RhY4Zn3 (P4/mmm)
functional: r²SCAN
imaginary part of the dielectric constant due to interband transitions at 3 eV: 12
imaginary part of the dielectric constant due to interband transitions at 5 eV: 7.5

Ga3Mo (C2/m)
functional: r²SCAN
imaginary part of the dielectric constant due to interband transitions at 3 eV: 28
imaginary part of the dielectric constant due to interband transitions at 5 eV: 19

Ba2PdSe (Cmcm)
functional: r2SCAN+rVV10
imaginary part of the dielectric constant due to interband transitions at 3 eV: 5.0
imaginary part of the dielectric constant due to interband transitions at 5 eV: 4.0

C4Hf8N3 (C2/m)
functional: r²SCAN
imaginary part of the dielectric constant due to interband transitions at 0.5 eV: 40
imaginary part of the dielectric constant due to interband transitions at 0.75 eV: 32
imaginary part of the dielectric constant due to interband transitions at 1 eV: 31
imaginary part of the dielectric constant due to interband transitions at 1.25 eV: 23
imaginary part of the dielectric constant due to interband transitions at 1.5 eV: 16
imaginary part of the dielectric constant due to interband transitions at 2 eV: 14

Ca2In8Pd (P4/mmm)
functional: r²SCAN
imaginary part of the dielectric constant due to interband transitions at 3 eV: 7.8
imaginary part of the dielectric constant due to interband transitions at 5 eV: 4.6

Mg3Sn8Sr3 (Immm)
functional: r²SCAN
imaginary part of the dielectric constant due to interband transitions at 3 eV: 16
imaginary part of the dielectric constant due to interband transitions at 5 eV: 4.3

Ge2PdPt3 (Pmc21)
functional: r²SCAN
imaginary part of the dielectric constant due to interband transitions at 0.5 eV: 30
imaginary part of the dielectric constant due to interband transitions at 0.75 eV: 25
imaginary part of the dielectric constant due to interband transitions at 1 eV: 34
imaginary part of the dielectric constant due to interband transitions at 1.25 eV: 30
imaginary part of the dielectric constant due to interband transitions at 1.5 eV: 29
imaginary part of the dielectric constant due to interband transitions at 2 eV: 22

Hf2N4Th (Cmcm)
functional: r²SCAN
imaginary part of the dielectric constant due to interband transitions at 0.5 eV: 0.04
imaginary part of the dielectric constant due to interband transitions at 0.75 eV: 0.15
imaginary part of the dielectric constant due to interband transitions at 1 eV: 1.1
imaginary part of the dielectric constant due to interband transitions at 1.25 eV: 1.7
imaginary part of the dielectric constant due to interband transitions at 1.5 eV: 2.4
imaginary part of the dielectric constant due to interband transitions at 2 eV: 2.7

RhTe4Zr2 (C2/m)
functional: r2SCAN+rVV10
imaginary part of the dielectric constant due to interband transitions at 3 eV: 10
imaginary part of the dielectric constant due to interband transitions at 5 eV: 7.9

Al3BaMg9 (C2/m)
functional: r²SCAN
imaginary part of the dielectric constant due to interband transitions at 0.5 eV: 107
imaginary part of the dielectric constant due to interband transitions at 0.75 eV: 88
imaginary part of the dielectric constant due to interband transitions at 1 eV: 65
imaginary part of the dielectric constant due to interband transitions at 1.25 eV: 51
imaginary part of the dielectric constant due to interband transitions at 1.5 eV: 42
imaginary part of the dielectric constant due to interband transitions at 2 eV: 21

GeRh2Y6 (Immm)
functional: r²SCAN
imaginary part of the dielectric constant due to interband transitions at 0.5 eV: 62
imaginary part of the dielectric constant due to interband transitions at 0.75 eV: 42
imaginary part of the dielectric constant due to interband transitions at 1 eV: 36
imaginary part of the dielectric constant due to interband transitions at 1.25 eV: 26
imaginary part of the dielectric constant due to interband transitions at 1.5 eV: 23
imaginary part of the dielectric constant due to interband transitions at 2 eV: 19

Zn2Ga4Al5 (P-1)
functional: r²SCAN
imaginary part of the dielectric constant due to interband transitions at 0.5 eV: 250
imaginary part of the dielectric constant due to interband transitions at 0.75 eV: 161
imaginary part of the dielectric constant due to interband transitions at 1 eV: 94
imaginary part of the dielectric constant due to interband transitions at 1.25 eV: 74
imaginary part of the dielectric constant due to interband transitions at 1.5 eV: 53
imaginary part of the dielectric constant due to interband transitions at 2 eV: 27

B2Ca3Pt9Si (P-3m1)
functional: r²SCAN
imaginary part of the dielectric constant due to interband transitions at 3 eV: 11
imaginary part of the dielectric constant due to interband transitions at 5 eV: 5.7

C2Ga2MnNb3 (P3m1)
functional: r²SCAN
imaginary part of the dielectric constant due to interband transitions at 0.5 eV: 39
imaginary part of the dielectric constant due to interband transitions at 0.75 eV: 44
imaginary part of the dielectric constant due to interband transitions at 1 eV: 30
imaginary part of the dielectric constant due to interband transitions at 1.25 eV: 28
imaginary part of the dielectric constant due to interband transitions at 1.5 eV: 23
imaginary part of the dielectric constant due to interband transitions at 2 eV: 20

DyAu2Si2 (I4/mmm)
functional: r²SCAN
imaginary part of the dielectric constant due to interband transitions at 0.5 eV: 5.5
imaginary part of the dielectric constant due to interband transitions at 0.75 eV: 26
imaginary part of the dielectric constant due to interband transitions at 1 eV: 28
imaginary part of the dielectric constant due to interband transitions at 1.25 eV: 27
imaginary part of the dielectric constant due to interband transitions at 1.5 eV: 22
imaginary part of the dielectric constant due to interband transitions at 2 eV: 16

TiTa5W6 (Immm)
functional: r²SCAN
imaginary part of the dielectric constant due to interband transitions at 3 eV: 17
imaginary part of the dielectric constant due to interband transitions at 5 eV: 22

CuLa2NRu (P4/mmm)
functional: r²SCAN
imaginary part of the dielectric constant due to interband transitions at 0.5 eV: 52
imaginary part of the dielectric constant due to interband transitions at 0.75 eV: 26
imaginary part of the dielectric constant due to interband transitions at 1 eV: 21
imaginary part of the dielectric constant due to interband transitions at 1.25 eV: 24
imaginary part of the dielectric constant due to interband transitions at 1.5 eV: 22
imaginary part of the dielectric constant due to interband transitions at 2 eV: 18

Sr2Au4Ga3Sn (P-4m2)
functional: r²SCAN
imaginary part of the dielectric constant due to interband transitions at 0.5 eV: 54
imaginary part of the dielectric constant due to interband transitions at 0.75 eV: 48
imaginary part of the dielectric constant due to interband transitions at 1 eV: 31
imaginary part of the dielectric constant due to interband transitions at 1.25 eV: 33
imaginary part of the dielectric constant due to interband transitions at 1.5 eV: 28
imaginary part of the dielectric constant due to interband transitions at 2 eV: 16

ZrNi2 (Fd-3m)
functional: r²SCAN
imaginary part of the dielectric constant due to interband transitions at 3 eV: 20
imaginary part of the dielectric constant due to interband transitions at 5 eV: 7.2

AgS4SrTe2 (I-42m)
functional: r²SCAN
imaginary part of the dielectric constant due to interband transitions at 3 eV: 4.1
imaginary part of the dielectric constant due to interband transitions at 5 eV: 5.7

AuMg8Zn2 (Immm)
functional: r²SCAN
imaginary part of the dielectric constant due to interband transitions at 0.5 eV: 91
imaginary part of the dielectric constant due to interband transitions at 0.75 eV: 42
imaginary part of the dielectric constant due to interband transitions at 1 eV: 19
imaginary part of the dielectric constant due to interband transitions at 1.25 eV: 21
imaginary part of the dielectric constant due to interband transitions at 1.5 eV: 49
imaginary part of the dielectric constant due to interband transitions at 2 eV: 30

B2IrNi3 (C2/m)
functional: r²SCAN
imaginary part of the dielectric constant due to interband transitions at 0.5 eV: 78
imaginary part of the dielectric constant due to interband transitions at 0.75 eV: 46
imaginary part of the dielectric constant due to interband transitions at 1 eV: 34
imaginary part of the dielectric constant due to interband transitions at 1.25 eV: 30
imaginary part of the dielectric constant due to interband transitions at 1.5 eV: 26
imaginary part of the dielectric constant due to interband transitions at 2 eV: 18

FeNi6Rh (P-6m2)
functional: r²SCAN
imaginary part of the dielectric constant due to interband transitions at 3 eV: 14
imaginary part of the dielectric constant due to interband transitions at 5 eV: 5.2

Y4MgZn2Al (R-3m)
functional: r²SCAN
imaginary part of the dielectric constant due to interband transitions at 0.5 eV: 11
imaginary part of the dielectric constant due to interband transitions at 0.75 eV: 8.2
imaginary part of the dielectric constant due to interband transitions at 1 eV: 14
imaginary part of the dielectric constant due to interband transitions at 1.25 eV: 19
imaginary part of the dielectric constant due to interband transitions at 1.5 eV: 21
imaginary part of the dielectric constant due to interband transitions at 2 eV: 20